DFT results

Nb2V4Ga3C3 (space group #15); DFT-r2SCAN; formation energy: -0.59 eV per atom
Sc4BiP2 (space group #63); DFT-r2SCAN; formation energy: -1.26 eV per atom